formula; space group; method; result
cesium rubidium chromium oxide (Cs2RbCrO4); Pmmn; r²SCAN+U; "mass density 4.31 g cm⁻³; ΔE vs. competing phases 15 meV atom⁻¹"
cesium iron tin sulfide (CsFeSnS4); Cm; r²SCAN+rVV10; volume 29.9 Å^3/atom
NaGeAsO5; Pbam; r2SCAN meta-GGA; net magnetization 0.00 μB/atom
hafnium zirconium oxide (Hf2Zr3O10); C2/m; r2SCAN meta-GGA; heat of formation -3.70 eV atom⁻¹